First-principles data

formula, space group, system, functional, remark, result, expt.
trigonal LiSe₂Zr, P3̄m1, -, r2SCAN+rVV10, -, mean atomic volume 20 Å³ per atom, -
orthorhombic Cl₂SbTe₂Y₃, Cmmm, -, DFT-r2SCAN, -, mean atomic volume 33 Å³ per atom, -
rhombohedral Hf₃Se, R3m, -, DFT-r2SCAN, -, magnetic moment per atom 0.0 μB per atom, -
GdPtP, P-6m2, -, DFT-r2SCAN, -, calculated density 10.92 g/cm³; energy relative to competing phases -86 meV atom⁻¹; cohesive energy 5.85 eV per atom; DOS at EF 0.28 per eV per atom, -
EuTe, F-43m, -, r2SCAN+D3, -, formation energy per atom -1.6 eV per atom, EuTe (Fm-3m): formation enthalpy -389.9 kJ/mol
tetragonal C₂NiTa₂, I4/mmm, -, DFT-r2SCAN, -, bulk elastic modulus 281 GPa, -
orthorhombic Br₄Mg₃Se, I2₁2₁2₁, -, DFT-PBE, -, calculated smallest valence-to-conduction band separation at the same k-point 3.87 eV, -
hexagonal CMo₃S₃, P6₃/m, -, DFT-PBE, -, magnetic moment per atom 0.0 μB per atom, -
trigonal Ir₂MoO₆, P312, -, DFT-r2SCAN, -, calculated density 10.01 g/cm³; energy relative to competing phases 72 meV atom⁻¹; cohesive energy 5.43 eV per atom, -
orthorhombic Ga₂HgLuZr, Pmc2₁, -, DFT-PBE, -, magnetic moment per atom 0.0 μB per atom, -
trigonal NNa₂Ni, P3̄m1, "double counting: fixed, kelvin: 600", PBEsol+DMFT at 600 K with a fixed double counting, -, "proportion of states on the magnetic ions at the poorer edge of the DMFT band gap, defined as 0 if the gap is absent or set by a broad band 0.0 %", -
tetragonal Cl₆FeMn₂, P4̄2₁m, -, r2SCAN+U, the magnetic order is undecided, maximum on-site magnetic moment 4.50 Bohr magnetons; saturation magnetisation μ_0M_s 0.00 T; ferromagnetic stabilization energy relative to the lowest competing magnetic order -20 meV per magnetic atom, -
Ca2SiS4, Pnma, -, r2SCANh, -, formation energy per atom -1.8 eV per atom, -
palmierite-type Ba3Nb2O8, R-3m, -, DFT-r2SCAN, -, calculated density 5.32 g/cm³; energy relative to competing phases 24 meV atom⁻¹; cohesive energy 6.37 eV per atom, -
tetragonal Co₄GaMn₂Si, P4/mmm, -, DFT-r2SCAN, -, maximum on-site magnetic moment 3.15 Bohr magnetons; saturation magnetisation μ_0M_s 1.19 T; absolute value of the spin polarization at EF 74 %; ferromagnetic stabilization energy relative to the lowest competing magnetic order 143 meV per magnetic atom, -
hexagonal Cl₉Cs₃Th₂, P6₃/mmc, -, r2SCAN+rVV10, -, calculated density 4.21 g/cm³; cohesive energy 4.27 eV per atom, -